Computed values

We ran r2SCAN+rVV10 on one O2 molecule on free-standing monolayer h-BN with a six-atom hole (one ring) whose 6 rim atoms each carry one H (at the transition state for passing through) (remark: the molecule can also react with the sheet) and found that its out-of-plane distance of the mass center from the middle plane of the sheet is 0.10 angstrom, its radial distance of the mass center from the surface normal through the defect center is 0.11 angstrom, its acute angle between the molecule's axis and the sheet's normal is 30 degrees, its net charge of the molecule from Bader analysis is -0.05 e, its min. r(O_mol···H_sheet) is 2.08 angstrom and its O-O bond length in the molecule is 1.228 Å.